Calculated properties

Within r²SCAN+rVV10, a gain peak (mostly the O-H stretch of hydrogen-bonded OH bonded to Si; the higher in wavenumber of 2 such) in the infrared difference spectrum (after less before, reacting groups only, field normal to the surface, 20 cm-1 line width) of the step O-H* + Si(nPr)(OMe)3 → O-Si(nPr)(OMe)2* + MeOH on amorphous SiO2 with 4.1 OH per nm² (1.5 nm² cell) (remark: not checked against measurements; one small patch, and a learned potential made the glass; the product may have lower forms) is found to have an IR band strength gained per cell, quoted for a single line with the same peak height of 330 km/mol.
Within HSE06 on r²SCAN geometries, P63mc 4H-SiC with 1.56% substitution of C by Ge (7.6×10²⁰ cm⁻³) (periodic neutral impurity centers of 3m symmetry, pseudo-cubic site with a first shell of 4 Si, pristine r2SCAN lattice vectors, non-SOC calculation) (remark: not checked against measurements; another form is close in energy, and other methods may prefer it) is found to have a zone-folding-corrected conduction-band group velocity relative to the undoped band's, at the Fermi level that one electron per dopant would give of 0.97, an unfolded CB spectral weight at E_F assuming 1 e⁻ per dopant of 94 %, a proportion of conduction-band wavefunction weight on Ge sites at E_F assuming one electron per dopant of 1.6 % and a conduction-band character from the original atom on the dopant site before substitution, at the one-electron-per-dopant Fermi level of 0.7 %.
aq. Br2 oxidation of InCl2(H2O)-PH2 (In-P bond, InP cluster model) (3 additional explicit water molecules, 1 M etchant, stepwise oxidation) was studied in r²SCAN-D4/SMD//B3LYP-D4 (remark: this method missed its lab check; includes the metal's uptake of water; the metal may hold too few waters), where its G_rel of the reactant complex (RC) at 25 °C, with the infinitely separated reactants set to zero equals 11.6 kJ mol⁻¹, its Gibbs energy of the intermediate relative to the separated reactants (with the bond whole and no new group other than water on the metal after the oxidant has split, 25 °C) equals -165.2 kJ/mol and its free energy of the product complex with respect to the isolated reactants at 25 °C equals -235.9 kJ mol⁻¹.
The reaction thiophene → C4H3S* + H* (by C-H scission) on bare Ru(0001) (1.01 nm² cell, gas at 10 Pa) was studied in transition-state theory on optB88-vdW//r²SCAN+rVV10 (remark: r2SCAN+rVV10 missed its lab check on sticking probabilities; assumes that the H is carried off; with estimated vibrations), where its log10 of the net turnover frequency in s⁻¹ at 150 °C, neglecting competing reactions equals 3.7, its log10 of the net turnover frequency in s⁻¹ at 250 °C, neglecting competing reactions equals 4.4, its log10 of the net turnover frequency in s⁻¹ at 350 °C, neglecting competing reactions equals 4.4 and its log10 of the net turnover frequency in s⁻¹ at 450 °C, neglecting competing reactions equals 4.3.
TiCp2 adsorbed on N/Ti-terminated TiN(100) was studied in RPBE//rev-vdW-DF2 (remark: the same calculation in rev-vdW-DF2 missed its lab check), where its formation energy relative to Ti(s), CH4(g) and H2(g) equals 12.76 eV.
Within ωB97M-V/SMD//B3LYP-D4, the aqueous oxidation of the Si-Si bond of SiH(OSiH3)(SiH3)-SiH3 (a cluster model of silicon's native oxide) by peracetic acid (3 further explicit waters, etchant at 1 mol/L, multistep oxidation) (remark: this method missed its lab check) is found to have a gas-phase electronic contribution to the activation free energy at 25 °C of 72.7 kJ mol⁻¹, a ΔΔG‡_solv (continuum model, 25 °C) of -44.5 kJ mol⁻¹, a vibrational zero-point term in the activation Gibbs energy at T = 25 °C of 1.7 kJ mol⁻¹, a thermal enthalpy term in the activation free energy at 25 °C of -1.2 kJ mol⁻¹ and a -TΔS term in the Gibbs free energy barrier at 25 °C of 59.0 kJ mol⁻¹.
Within PBEsol, the band of the Si-H stretch of SiH bonded to three Si (2 modes per cell) at the reacting site after the step SiH3CH3(g) → SiH2CH3* + H* (at two bonded surface atoms (bare Si and bare Si)) on otherwise H-covered Si(110) (1.3 nm² cell) (remark: the product may have lower forms) is found to have a harmonic freq. (intensity-weighted avg.) of 2075 cm⁻¹.
An In atom (neighbours O at 2.02, 2.08 and 2.11 Å; H at 1.82 Å; nearest metal Ga at 2.96 Å; 1.82 Å from the defect) at an O vacancy holding one H (charge +1; as H on metal; the missing O was bonded to 2 In, 1 Ga and 1 Zn; nearest metals In at 2.1 Å, In at 2.2 Å, Ga at 2.2 Å, Zn at 2.6 Å and Zn at 3.6 Å) in a-InGaZnO (In:Ga:Zn = 1:3:2) was studied in r²SCAN (remark: not checked against measurements; a learned potential made the glass; without the cell's charged background, about 0.2 eV higher per unit of positive charge; with the core hole its sign may differ), where its In 1s BE shift (initial state only) vs. mean In BE of the defect-free film equals 0.67 eV and its initial-state contribution to the In 1s binding energy shift, referenced to the same atom with no defect present equals 0.42 eV.
Within r²SCAN ΔSCF on r²SCAN+rVV10 geometries, a Cl atom (bonded to Zr, and to 2 Ni of the surface) of intact adsorbed ZrCl4 on clean (010)-oriented NiSi surface (Pnma convention, b shorter than a and c) (coverage 0.89 × 10¹⁴ cm⁻²) (remark: not checked against measurements; the thin slab distorts; the surface is metastable, as it has a lower form; a bond of the surface opens) is found to have a chemical shift of the chlorine 2p3/2 binding energy relative to chlorine bonded to zirconium in ZrCl4 vapour, corrected by adding the work function of the adsorbate-free surface of -2.08 eV, an initial-state term of ΔE_B(Cl 2p3/2) relative to Cl attached to Zr in ZrCl4 gas, after adding the work function Φ of the adsorbate-free surface of 0.57 eV and an electronic relaxation part of the work-function-corrected chlorine 2p3/2 XPS shift vs. Cl attached to Zr in ZrCl4 vapour (Φ of the adsorbate-free surface added) of -2.65 eV.
Within r²SCAN ΔSCF on r²SCAN+rVV10 geometries, a Cl atom (in CH3AlCl; bonded to Al; accepting 3 H bonds from N) of the adsorbed product of the step N-H* + AlMe2Cl → N-AlMeCl* + CH4 on β-Si3N4 (0001) with surface densities of 6.0 nm⁻² for NH2 and 6.0 nm⁻² for NH (coverage 0.67 × 10¹⁴ cm⁻²) (remark: not checked against measurements; the product may have lower forms) is found to have a core-level Cl 2p3/2 binding-energy shift (relative to Cl bonded to Al in gaseous AlMe2Cl) of -2.72 eV, an initial-state part of the Cl 2p3/2 shift (relative to Cl bonded to Al in gaseous AlMe2Cl) of -1.36 eV and a final-state (screening) part of the Cl 2p3/2 shift (relative to Cl bonded to Al in gaseous AlMe2Cl) of -1.36 eV.
Within ωB97M-V//ωB97X-D3(BJ), the gas-phase EI fragmentation FeO(OH)2 + e⁻ → [Fe(OH)2]⁺ + O + 2e⁻ (remark: not checked against measurements; the double hybrid and the other functionals disagree) is found to have an E_th (thermochemical, 0 K) of 11.65 eV.
Within PBE0-D3(BJ)//ωB97X-D3(BJ), dissociative electron attachment to gas-phase TiF4(CO) producing TiF4⁻ and CO (remark: not checked against measurements) is found to have an E_th (thermochemical, 0 K) of -1.44 eV.
Within optB86b-vdW on r²SCAN geometries, Hf on Al's site in CuAl2 (I4/mcm) (rich limits set by the pure elements or spontaneous vacancies, ignoring other compounds) (remark: not checked against measurements) is found to have a dissolution energy of Hf from bulk Hf (Cu-rich) of -0.57 eV and a dissolution energy of Hf from bulk Hf (Al-rich) of -0.33 eV.
TS2 for cleavage of the In–N bond of the InN model cluster In(OH)F(H2O)-NHIn(OH)2(H2O) by HF in water (3 further explicit waters, etchant at 1 mol/L, a path on which the metal first binds the new group; at this point: In-N breaks and H transfer) was studied in ωB97M-V/SMD//B3LYP-D4, where its Wiberg bond index (WBI) for the In-N bond to the departing group equals 0.11, its IAO charge on the central In atom equals 1.65 e and its q_IAO(leaving N) equals -1.02 e.
Within r²SCAN with HSE06 band edges, Zr on Mg's site in rutile MgF2 (P42/mnm) (in the growth that favours it most, with chemical potentials relative to the elements of 0 eV for Zr and -1.38 eV for Mg) (remark: an unsure finite-size correction; not checked against measurements) is found to have an E_f(q = +2, E_F = E_VBM) of -10.51 eV and a midgap formation energy of -1.04 eV.
a ligand-transfer intermediate in the gas-phase reaction InF3 + BH3 → InHF2 + BH2F (2S+1 = 1, both reactant-side and product-side bonds present) was studied in ωB97M-V//ωB97X-D3(BJ) (remark: not checked against measurements), where its enthalpy relative to the separated reactants at 298 K equals -123.6 kJ mol⁻¹.